{"formula": "Zn2SnS4", "sg": "I-42m, #121", "xc": "r2SCANh", "electronic permittivity": 5.34, "lowest optical vibration at Γ [cm⁻¹]": 98, "highest vibration at Γ, with the longitudinal shift [cm⁻¹]": 384}
{"formula": "hafnon (HfSiO4)", "xc": "r2SCAN", "electronic permittivity": 3.71, "lowest optical vibration at Γ [cm⁻¹]": 144, "highest vibration at Γ, with the longitudinal shift [cm⁻¹]": 1110, "measured": "HfSiO4 (phase not stated): electronic permittivity 3.8"}